DFT results

Crystal, Symmetry, Case, Method, Remark, Result
Mn4PdNi5, Pmmm, -, r2SCAN, doubtful: it relaxed to a cell whose proportions differ from the given one's by over 8%, computed band gap Eg 0.0 eV
SrLaAgSe3, P2_1/m, "(100) facet, 15.3 Å film", PBEsol, -, surface energy γ 0.8 J/m²
Ge3SiC4, P-6m2, "Va_Ge^{×} (site 1 of 2), 32-atom cell", DD-PBE0, "doubtful: the moment doesn't fit the electron count, so bands are partly filled on this k-mesh", net spin magnetic moment per cell 1.5 μB; maximum atom-resolved spin moment 0.244 μB
Pt3In2, P63/mmc, "Cd substituting for In (site 2 of 3), 1 in 16", r2SCAN, -, lattice constant a 5.606 Å; c-axis length 13.86 Å; average distance from the impurity site to the 6 nearest atoms 2.772 Å; change in cell volume per atom 0.029 %
HfSnPt2S8, P1, "S_i^{×}, 24-atom cell, from the pure elements", LDA, doubtful: it includes the strain energy of another functional's geometry, formation enthalpy 0.5 eV
Ga3AlP2As2, Cmm2, "Ga_As^{×}, 32-atom cell, from the pure elements", LDA, doubtful: it includes the strain energy of another functional's geometry, formation enthalpy 2.4 eV
MnRhSb, F-43m, "(110) surface, 6.4 Å film", HSE06, -, N(E) within ~0.2 eV of EF 0.380 states/eV per atom; maximum atom-resolved spin moment 4.488 μB
Y2Ir3PtSi4, P-4m2, "Pt_Si^{×} (site 3 of 3), 30-atom cell", r2SCAN, -, N(E) within ~0.4 eV of EF 0.465 states/eV per atom
TiIrAl3, Pm-3m, "Ir_Ti^{×}, 30-atom cell", PBEsol, -, N(E) within ~0.4 eV of EF 0.685 states/eV per atom; near-EF spin polarization 0.80 %; net spin magnetic moment per cell 0.297 μB; maximum atom-resolved spin moment 0.158 μB
MgZrPdCu, F-43m, -, r2SCAN, -, lattice constant a 6.448 Å
Na2Li2CaBi2, R-3m, "(11-20) facet, 7.4 Å film", r2SCAN, -, surface energy γ 0.5 J/m²
L10 VIr, P4/mmm, "Ta substituting for V, 1 in 16", optB88-vdW, -, N(E) within ~0.4 eV of EF 1.041 states/eV per atom
La5As4Bi, I4/mmm, "(110) surface, 9.3 Å film", r2SCAN, -, surface energy γ 0.6 J/m²
Pt2PdNi6, P4_2/mnm, "Zn_Pd, 1 in 4", PET-OMat-S (machine-learned potential), -, ΔE_sub -0.7 eV
Yb3InC, Pm-3m, "Sn_In, 1 in 8", PBEsol, -, N(E) within ~0.4 eV of EF 5.409 states/eV per atom
YNi2Ga, R-3m, -, MACE-MPA-0 (machine-learned potential), -, E_form -0.5 eV atom⁻¹